Q: What does DFT (r2SCAN) give for rhombohedral Rh₃Y₂Si (R3̄m, no. 166)?
A: The 400–700 nm absorption cross section per volume of a sphere in water in the small-particle limit is 14 μm²/μm³ and the 700–1350 nm absorption cross section per volume of a sphere in water in the small-particle limit is 3.8 μm²/μm³.

Q: What does DFT (r2SCAN) give for Hf8Pd3Ag (P4/mmm)?
A: The 400–700 nm absorption cross section per volume of a sphere in water in the small-particle limit is 13 μm²/μm³ and the 700–1350 nm absorption cross section per volume of a sphere in water in the small-particle limit is 4.8 μm²/μm³.